First-principles data

a single Ga impurity atom in a bond-switched amorphous SiO2 network at ordinary density (defect charge +2, energetically preferred site of each cell, arithmetic mean over cells) was studied in r2SCAN meta-GGA (remark: the glass is a bond-switching model), where its net Bader charge of Ga equals 1.44 e and its net spin moment equals 1 μ_B.
Within HSE06 hybrid DFT, polar orthorhombic (Pca21) HfO2 with Al on 12.5% of the cation sites, Ce on 6.25% of the cation sites and compensating vacancies on 3.12% of the O sites (stress-free, one quasi-random Hf26Al4Ce2O62 cell, single domain, axis 1 the long one and 3 along the polarization as counted from fluorite) (remark: not checked against measurements; the polar phase is strongly distorted) is found to have an effective piezoelectric coefficient d33,f of a clamped film along c of -8.52 pm/V.
Within ωB97M-V/SMD//B3LYP-D4, the aqueous oxidation of the Si-Si bond of SiH3-SiH3 (a cluster model of silicon) by H2O2 with NH3 (1 mol dm⁻³ preassociated etchant, 3 further water molecules treated explicitly, oxidation in more than one elementary step) (remark: this method missed its lab check) is found to have a complexation free energy at 25 °C (reactant complex minus separated reactants) of 31.1 kJ mol⁻¹, a G(TS1) − G(separated reactants) for Si–O formation at 25 °C of 59.3 kJ mol⁻¹, a ΔG(separated reactants → intermediate adduct) at 25 °C of 53.2 kJ mol⁻¹, a G(TS2) − G(separated reactants) at 25 °C (TS2: Si–O formation, Si–Si and O–O cleavage) of 86.2 kJ mol⁻¹ and a free energy of the product complex with respect to the isolated reactants at 25 °C of -474.0 kJ mol⁻¹.
Within rev-vdW-DF2 on r2SCAN+rVV10 geometries, one CO2 molecule in a-SiOCN (11 at.% H, Si40O40N18C10H14 supercell) (most stable site in a single supercell, center 2.89 Å from the nearest unperturbed host atom, shortest guest–host distance d(O–H) = 2.57 Å) (remark: not checked against measurements; the glass is a bond-switching model; for the intact gas, which may also react with the glass) is found to have an incorporation energy relative to the isolated gas species (negative if bound) of -0.46 eV.
Within r2SCAN ΔSCF on r2SCAN+rVV10 geometries, a Hf atom (in C6H17HfN2O2; bonded to 2 N and 2 O, and to 2 O of the surface) of the adsorbed product of the step O-Hf(NEtMe)3* + H2O2 → O-Hf(NEtMe)2(OOH)* + HNEtMe (earlier: Hf(NEtMe)4 binds at O-H and loses NEtMe as HNEtMe) on α-cristobalite SiO2(101) slab with single (Q3) silanols at a coverage of 4.9 nm⁻² (coverage 0.61 × 10¹⁴ cm⁻²) (remark: not checked against measurements; the product may have lower forms; less sure for a transition metal in a compound) is found to have a chemical shift of the Hf 4f7/2 binding energy relative to hafnium bonded to 4 nitrogen atoms in gaseous tetrakis(ethylmethylamido)hafnium of 1.08 eV, an initial-state part of the Hf 4f7/2 shift (relative to Hf bonded to 4 N in gaseous Hf(NEtMe)4) of 1.33 eV and a final-state (screening) part of the Hf 4f7/2 shift (relative to Hf bonded to 4 N in gaseous Hf(NEtMe)4) of -0.25 eV.
Within transition-state theory on r2SCAN+rVV10 (no better than guessing on published processes), the initial uptake of tricarbonyl(cycloheptatriene)molybdenum after the inhibitor butylphosphonic acid (100 Pa; a full layer wherever it stays) on bare Mo(110) vs. a-SiO2 (4.1 OH/nm²) (precursor pressure of 10 Pa) (remark: this method missed its lab check on sticking probabilities; first steps on ideal surfaces, not a film's selectivity; one patch of a glass that a learned potential made; the slab has a lower form; this approach missed its lab check on selectivity; uptake on Mo(110) is rough; uptake on SiO2 is rough) is found to have a log10 of the ratio of the uptake rate on Mo(110) to that on SiO2 at 150 °C of -55.0, a log10 of the ratio of the uptake rate on Mo(110) to that on SiO2 at 250 °C of -45.4 and a log10 of the ratio of the uptake rate on Mo(110) to that on SiO2 at 350 °C of -38.8.
Within DFT (PBEsol), K (space group Im-3m, cubic) is found to have an a of 5.215 Å. Experiment gives it a = 5.344 Å.
Interstitial H in wurtzite ZnO (space group P63mc) (in the lowest form on its migration path) was studied in r2SCAN meta-GGA (remark: a rival form or path lies close; not checked against measurements), where its relaxation volume in charge state +1 with the Fermi level at the valence band maximum equals 9.4 Å3 and its Ω_rel for q = +1 with EF at the conduction-band minimum equals 11.1 Å3.
NbI5(ads) on NbSi2(10-12) with Si termination was studied in rev-vdW-DF2 (remark: some starts fell apart, so it may be short-lived), where its adsorption zero-point energy difference, adsorbed minus free state equals 0.01 eV, its net atoms-in-molecules (AIM) charge of the adsorbate equals -0.67 e, its change in work function due to adsorption of one adsorbate per 1.53 nm² equals 0.32 eV and its harmonic ν_max of the adsorbate equals 182 cm-1.
TiO2 in the rutile structure ((111) film, in-plane lattice fixed 25% of the way from stress-free to that of IrO2, C2/m structure) was studied in DD-PBE0 on r2SCAN+rVV10 geometries (remark: not checked against measurements; its symmetry isn't settled), where its computed band gap equals 3.01 eV.
Within RPBE on rescaled r2SCAN geometries, a substrate-free layer, 1.71 nm thick, parallel to the (100) plane of Rh (space group Fm-3m, cubic) (9-atomic-layer-thick film) is found to have a DOS at EF of 1.47 states/(eV atom).
An inhibitor layer of (diethylamino)trimethylsilane (bound by SiMe3(NEt2) → SiC7H18N* + ½ H2) on clean (111) surface of copper (1.48 nm² supercell) was studied in RPBE//r2SCAN+rVV10 (remark: r2SCAN+rVV10 missed its lab check on layers' densities and losses; this layer may not form), where its reaction energy per additional molecule on increasing the coverage from 0 to 0.7 nm⁻² equals 1.19 eV.
the dissociation of adsorbed O2 into 2 O adatoms on Ir(111) at an acetylacetonate coverage of 1.9 nm⁻² (1.61 nm² cell, acac: acetylacetonate) was studied in r2SCAN+rVV10//rev-vdW-DF2 (remark: the same calculation in rev-vdW-DF2 missed its lab check on clean surfaces' barriers; an adsorbed state may be short-lived; the barrier may be too high, as the path starts above the reactants' lowest state), where its activation energy from the adsorbed reactant equals 0.49 eV.
Mo-doped polar orthorhombic (Pca2_1) Hf0.5Zr0.5O2 with Mo on 12.5% of the cation sites and compensating vacancies on 6.25% of the cation sites (fully relaxed, one Zr14Hf12Mo4O64 special quasirandom structure (SQS), single-domain, x_1 along the long axis and x_3 along P, with P referenced to fluorite) was studied in DFT-LDA (remark: not checked against measurements), where its stress-form piezoelectric constant (e31) equals -3.51 C/m2, its stress-form piezoelectric constant (e32) equals -2.06 C/m2, its stress-form piezoelectric constant (e15) equals -0.48 C/m2 and its stress-form piezoelectric constant (e24) equals 0.52 C/m2.
the gas-phase ion-pair formation e⁻ + PCl2(OEt) → PCl2⁻ + OEt⁺ (rearranged) + e⁻ was studied in PBE0-D3(BJ)//ωB97X-D3(BJ) (remark: not checked against measurements), where its thermodynamic threshold energy at 0 K equals 8.43 eV.
the unimolecular decomposition of CF3CHO(g) to CF3CO(g) and H(g) (parent molecule: trifluoroacetaldehyde) was studied in PBE0-D3(BJ)//ωB97X-D3(BJ) (remark: not checked against measurements), where its bond dissociation energy at 0 K equals 3.79 eV.
Randomly distributed N interstitials in Al (space group Fm-3m, cubic) (12.0 defects per 100 lattice sites, static lattice, directionally averaged) was studied in PBEsol + Kubo-Greenwood (remark: not checked against measurements), where its residual resistivity ρ0 equals 40.1 μΩ cm and its residual resistivity per unit defect concentration equals 3.3 μΩ cm per % of sites.
Within a collision-limit estimate on ωB97M(2)//PBE0-D3(BJ), the gas-phase reaction SnF(OH)3 → Sn(OH)3 + F (remark: not checked against measurements) is found to have an upper limit of log10 k∞ (k∞ in s⁻¹) at 200 °C of -35.3, an upper limit of log10 k∞ (k∞ in s⁻¹) at 300 °C of -26.2 and an upper limit of log10 k∞ (k∞ in s⁻¹) at 400 °C of -19.9.
the aqueous conversion of [Cu(S2O3)(H2O)3]⁻ (roughly seesaw, singlet, ligand bound by 1 S) to [Cu(S2O3)(H2O)]⁻ (linear, singlet, ligand bound by 1 S) (balanced by liquid water; ligand, in any protonation state: thiosulfate) was studied in ωB97M-V/SMD//B3LYP-D4 with no outer waters (remark: not checked against measurements), where its standard Gibbs energy change (ΔG°, 25 °C) equals -4.1 kJ mol⁻¹.
wurtzite Al0.75Sc0.25N with Y on 12.5% of the cation sites (stress-free, one quasi-random Al30Sc12Y6N48 cell, single domain) was studied in DFT-LDA (remark: the same calculation in r2SCAN+rVV10 missed its lab check), where its d33 equals 31.9 pm/V, its d31 equals -11.9 pm/V, its d15 equals -3.2 pm/V and its effective piezoelectric coefficient d33,f of a clamped film along c equals 15.14 pm/V.
Within ωB97M-V//ωB97X-D3(BJ), the ionizing electron–BH3(OH2) collision in the gas phase that yields the BH3 cation, a neutral H2O fragment and 2 free electrons (remark: not checked against measurements) is found to have a thermodynamic threshold energy at 0 K of 12.35 eV.
A Ga atom (bonded to 5 O at 1.85 to 2.02 Å) in amorphous indium-gallium oxide (1:2 In:Ga) (undefected host, quenched structure no. 1) was studied in r2SCAN with semicore states (remark: such values missed their lab check; a learned potential made the glass; the sign means little, as η is near 1), where its NQCC C_Q for Ga-71 equals 11.5 MHz.
an M-phase (P21/c) Hf0.5Zr0.5O2 (001) film with 4 layers of metal ions and vacuum on both sides (layered Hf/Zr ordering, 2 adsorbed H2O per face, 27 Å² surface cell) was studied in r2SCAN+rVV10 (remark: not checked against measurements; sensitive to the arrangement of H), where its average bond length d of H2O with 1 cation neighbor on the higher-vacuum-level side equals 2.37 Å and its mean net charge per H2O from Bader analysis (bound to 1 cation, higher-vacuum-level face) equals 0.01 e.
Within HSE06 on r2SCAN geometries, an O atom (bonded to 1 In, 2 Ga and 1 Zn; 2.78 Å from the defect) at an O vacancy holding one H (charge +1; as H on metal; the missing O was bonded to 2 In and 1 Ga; nearest metals Ga at 1.9 Å, In at 2.1 Å, In at 2.5 Å, Ga at 3.5 Å and In at 3.5 Å) in a-InGaZnO4 obtained at a quenching rate of 270 K ps⁻¹ (remark: such values missed their lab check; a learned potential made the glass) is found to have a ¹⁷O quadrupole coupling C_Q (eQV_zz/h) of 3.27 MHz.